Simulation summary

clean Cu(111), Sb atom (bonded to 3 Cu of the surface) of reacted SbBr3 (split into Sb (on Cu) and 3 × Br (on Cu)), coverage 1.14 × 10¹⁴ cm⁻²; RPBE ΔSCF on r2SCAN+rVV10 geometries (remark: its lab check passed, but had no case like this; its calibration, in a metal, may not carry over; other products may be lower); Sb 3d5/2 BE (vs. E_F, one-point calibration to experiment): 527.08 eV